Simulation summary

We ran GGA-PBEsol on the neutral point defect As_In (next to 6 As) in In3As2Sb [P-3m1, trigonal] (simulation box of 24 atoms) and found that its mean density of states in a window of roughly ±0.4 eV centred on EF is 0.453 states/eV per atom. We ran EAM (force field) on Ag2Cu7 [R-3, rhombohedral] and found that its B0 is 144 GPa. We ran PET-OMat-S (machine-learned potential) on a SrCa3Ge2(110) slab [Pmc2_1, orthorhombic] (t_film = 12.8 Å) and found that its specific surface energy is 0.61 J m-2. When the point defect Fe_Pt (site 2 of 2) in D022 VPt3 (1/24 substitution) is calculated with r²SCAN, the unit-cell edge length a is 3.846 Å, the c-axis length is 7.929 Å, the average bond length at the dopant site (12 nearest neighbors) is 2.729 Å and the volume change per atom is -0.408 %. We ran r²SCAN on Cs3RbGd4Se8 [R-3m, rhombohedral] and found that its E_f is -1.99 eV per atom. When Mo3VS3Te5 [P1] is calculated with mBEEF, the mean density of states in a window of roughly ±0.4 eV centred on EF is 0.307 states/eV per atom. When a GaMoO4F(100) slab [P4/nmm, tetragonal] (t_film = 16.9 Å) is calculated with SevenNet-l3i5+D3(BJ) (machine-learned potential), the specific surface energy is 0.50 J m-2. We ran PBEsol+DMFT on a Fe5Sb4(110) slab [I4/m, tetragonal] (t_film = 6.5 Å) and found that its largest persistent d-electron local moment in the paramagnet is 1.759 μB and its largest instantaneous d-electron local moment is 2.274 μB. When the point defect Pb_Li in Na2Li2SrP2 [R-3m, rhombohedral] (1/14 substitution) is calculated with r2SCAN+rVV10, the theoretical largest gap near EF is 1.162 eV and the theoretical E_LUMO − E_HOMO is 0.000 eV. We ran r2SCAN+SOC on the (10-11) surface of IrRh2In4 [R-3m] (7.7 Å film) and found that its WF is 4.13 eV. We ran r2SCAN+rVV10 on PoSe3 [Im-3m, cubic] (remark: doubtful: the k-mesh, or the interpolation on it, may be too coarse) and found that its mean density of states in a window of roughly ±0.4 eV centred on EF is 0.408 states/eV per atom. When a VW2Ge3Si3(110) slab [I4mm, tetragonal] (t_film = 4.6 Å) is calculated with GAM (remark: doubtful: it includes the strain energy of another functional's geometry), the specific surface energy is 2.43 J m-2. When MnCo2Fe3 [P-3m1, trigonal] is calculated with GGA-PBEsol, the ΔE_mix vs. Pm-3m CoFe and Pm-3m MnFe is 46.17 meV per atom. We ran PET-MAD-S 1.6 (machine-learned potential) on a ZrTa2WC4(100) slab [I-4m2, tetragonal] (t_film = 6.7 Å) and found that its specific surface energy is 1.36 J m-2. When Ga3Al5As4Sb4 [R3m] is calculated with HISS, the theoretical largest gap near EF is 0.820 eV and the theoretical E_LUMO − E_HOMO is 0.820 eV. When the point defect Zn_Al in L21 Co2FeAl (1/8 substitution) is calculated with HSE (remark: doubtful: the cells may be in different spin or electronic states, so their differences needn't come from the stated change), the mean density of states in a window of roughly ±0.4 eV centred on EF is 0.255 states/eV per atom, the DOS spin polarization near EF is 4.84 % and the net spin magnetisation per cell is 45.01 μB. When Ni6GaAl5 [Cmmm, orthorhombic] is calculated with HSE, the mean density of states in a window of roughly ±0.4 eV centred on EF is 0.309 states/eV per atom. When a sheet of ZrSnS4 [C2/c, monoclinic] (1 ML) is calculated with rev-vdW-DF2, the theoretical minimum direct band gap is 1.139 eV. We ran r²SCAN on Mn2CoO6 [P-31m, trigonal] and found that its largest single-site spin moment (m_max) is 2.891 μB. When CoNi2Ga6 [P-3m1] is calculated with GGA-PBEsol, the mean density of states in a window of roughly ±0.4 eV centred on EF is 0.508 states/eV per atom. When the point defect Ni_Au in V4AuC3 [P6_3/mmc, hexagonal] (12.5% Ni-doped) is calculated with MS-B86bl, the mean density of states in a window of roughly ±0.4 eV centred on EF is 0.574 states/eV per atom. We ran HSE on FrNa2SbS4 [I-42m, tetragonal] and found that its theoretical VBM–CBM gap is 3.45 eV. When Ge4SeTeS2 [Pm, monoclinic] is calculated with GGA-PBEsol, the average bond length from S to its 6 closest atoms is 2.829 Å. We ran HSE on a MgCdSSe(010) slab [Pm, monoclinic] (t_film = 10.4 Å) and found that its ionization energy is 6.66 eV. We ran r²SCAN on a TaCrAlC(10-10) slab [P6_3mc, hexagonal] (t_film = 10.3 Å) and found that its mean density of states in a window of roughly ±0.2 eV centred on EF is 0.451 states/eV per atom and its DOS spin polarization near EF is 21.27 %. We ran HSE on a Zr4NiGe(100) slab [I422, tetragonal] (t_film = 6.5 Å) and found that its mean density of states in a window of roughly ±0.2 eV centred on EF is 0.628 states/eV per atom. We ran HSE on the point defect Ta_Ge in Sc5Ge3 [P6_3/mcm, hexagonal] (1/12 substitution) and found that its mean density of states in a window of roughly ±0.4 eV centred on EF is 0.453 states/eV per atom. We ran PBEsol+DMFT on a (001) film of Ag2Cu3Al (ca. 13 Å thick, in the ordered crystal's own setting, outermost Ag sites occupied by Ni) and found that its largest persistent d-electron local moment in the paramagnet is 0.216 μB, its largest instantaneous d-electron local moment is 0.977 μB and its quasiparticle mass enhancement 1/Z is 1.445. When Mn2Co3Ni3 [P4mm, tetragonal] is calculated with HSE, the largest single-site spin moment (m_max) is 3.872 μB. When a MnCu2Ga(110) slab [Fm-3m, cubic] (t_film = 6.2 Å) is calculated with BEEF-vdW, the WF is 4.72 eV. We ran DFT-LDA on a sheet of PbClI [P3m1, trigonal] (4 layers thick) (remark: doubtful) and found that its E_vac − E_CBM is 4.18 eV. When a (010) film of Ti2Al (about 9 Å thick) is calculated with HSE, the mean density of states in a window of roughly ±0.2 eV centred on EF is 0.731 states/eV per atom.